Relaxed structures from a DFT study of one impact of a neutral 50 eV Ar atom on hydroxylated α-Al2O3(0001), with 15.3 bridging OH per nm²; incident along the normal, on a line that passes 1.44 Å from H 0.8 Å above the top and 0.95 Å from O at the top

They can include metastable forms, forms that only their symmetry keeps from distorting, and reference structures, such as a clean host or a free molecule. Many lattices were held, and may come from another functional. Learned potentials proposed many of the starting structures, and made any amorphous part.

A slab after an impact (49 Al, 21 H and 84 O atoms), relaxed in r2SCAN with the first 35 atoms held:
154
Lattice="12.5758 0 0 -6.2879 10.891 0 0 0 21.5" pbc="T T F"
Al 0.001 0 2
Al 8.085 1.556 2
Al 3.594 3.112 2
Al -0.897 4.668 2
Al 7.187 6.224 2
Al 2.696 7.78 2
Al -1.796 9.335 2
O 11.002 0.59 2.137
O 1.299 1.069 2.137
O 3.871 1.453 2.137
O 6.511 2.146 2.137
O 9.383 2.625 2.137
O -0.621 3.009 2.137
O 2.019 3.702 2.137
O 4.892 4.181 2.137
O 7.464 4.565 2.137
O -2.472 5.258 2.137
O 0.401 5.737 2.137
O 2.972 6.121 2.137
O 5.612 6.814 2.137
O -4.091 7.293 2.137
O -1.519 7.677 2.137
O 1.121 8.369 2.137
O 3.994 8.848 2.137
O 6.565 9.233 2.137
O -3.37 9.925 2.137
O -0.498 10.404 2.137
O 2.074 10.789 2.137
Al 5.39 1.038 3.002
Al 0.899 2.594 3.002
Al 8.984 4.149 3.002
Al 4.492 5.705 3.002
Al 0.001 7.261 3.002
Al -4.491 8.817 3.002
Al 3.594 10.373 3.002
Al 2.697 0.535 3.279
Al 10.784 2.076 3.279
Al 6.275 3.623 3.278
Al 1.806 5.172 3.282
Al -2.69 6.747 3.273
Al 5.394 8.306 3.278
Al 0.895 9.853 3.265
O 4.278 0.036 4.225
O 0.581 4.055 4.237
O 5.922 5.254 4.245
O 6.814 0.545 4.259
O 9.601 0.93 4.293
O -0.231 1.619 4.286
O 2.297 2.109 4.258
O 5.124 2.488 4.274
O 7.864 3.177 4.317
O 10.373 3.666 4.29
O 3.386 4.752 4.288
O 8.694 5.593 4.297
O -1.121 6.286 4.268
O 1.407 6.789 4.276
O 4.221 7.176 4.319
O 6.961 7.859 4.278
O -3.1 8.337 4.261
O -0.272 8.707 4.274
O 2.489 9.397 4.289
O 4.998 9.887 4.309
O -4.782 10.269 4.288
Al 8.089 1.533 5.149
Al -0.895 4.668 5.142
Al 7.183 6.253 5.096
Al 2.686 7.784 5.132
Al -1.814 9.334 5.145
Al 0.01 0.009 5.182
Al 3.599 3.1 5.33
Al 5.36 1.019 5.539
Al 0.895 2.576 5.574
Al 8.994 4.134 5.619
Al 4.508 5.701 5.59
Al -0.004 7.274 5.593
Al -4.469 8.867 5.613
Al 3.62 10.37 5.63
O 3.936 1.629 6.391
O 2.145 3.546 6.362
O 4.773 4.143 6.391
O 0.249 5.662 6.431
O 8.332 7.197 6.419
O -1.537 7.9 6.404
O -0.706 10.301 6.37
O 8.376 0.054 6.504
O 11.206 0.485 6.483
O 1.13 0.978 6.468
O 6.702 1.935 6.463
O 9.207 2.503 6.498
O -0.615 3.269 6.473
O 7.43 4.75 6.548
O -2.291 5.163 6.472
O 2.941 6.331 6.49
O 5.829 6.685 6.515
O 1.352 8.259 6.487
O 6.602 9.435 6.516
O -3.171 9.83 6.468
O 3.814 8.762 6.561
Al 6.197 3.488 7.188
Al 1.838 4.994 7.225
Al 0.74 9.817 7.285
Al 2.799 0.671 7.37
Al 10.832 2.102 7.391
Al -2.661 6.8 7.366
Al 5.453 8.317 7.475
Al 7.316 6.272 7.605
Al 8.123 1.487 7.742
Al -0.866 4.784 7.72
Al 2.762 7.721 7.681
Al 0.08 0.032 7.767
Al -1.775 9.379 7.752
O -0.254 8.905 8.51
O 4.147 0.06 8.577
O 7.06 0.305 8.584
H 4.958 0.597 8.582
O 9.686 1.106 8.598
O -0.383 1.602 8.602
H 0.36 2.238 8.635
O 7.599 3.021 8.594
O -2.05 3.672 8.631
O 0.669 4.444 8.585
O 3.096 4.927 8.605
H 3.786 5.637 8.602
O 8.729 5.861 8.606
O -1.307 6.328 8.562
H -0.681 7.099 8.621
O 4.299 7.269 8.565
O -3.012 8.313 8.596
O -4.649 10.638 8.617
O 2.512 2.085 8.749
H 8.392 3.572 8.671
O 6.746 7.572 8.676
O 5.259 9.777 8.665
H 4.395 10.224 8.745
O 5.227 3.215 8.786
H 9.232 5.053 8.819
H -4.25 9.769 8.801
H 7.517 8.031 9.049
H 0.957 8.182 9.101
O 1.897 7.809 9.176
Al 3.535 3.394 9.323
H -2.67 7.966 9.439
H 9.811 1.355 9.523
H 2.246 1.463 9.454
H 5.915 3.027 9.452
H -1.661 3.427 9.488
H 0.832 4.871 9.485
H 4.329 7.57 9.486
H 0.697 10.828 9.473
H 1.658 6.456 10.42
O 1.305 5.658 10.892
O 3.446 3.626 11.032
H 2.089 5.123 11.141
H 3.514 2.946 11.71
